{"compound": "CsRbNa4Ag6P4", "space_group": "P2/m", "method": "MS-PBEl", "remark": "doubtful: it includes the strain energy of another functional's geometry", "energy of mixing from RbNa2Ag3P2 and CsNa2Ag3P2 in the R-3m structure [meV/atom]": 1.151}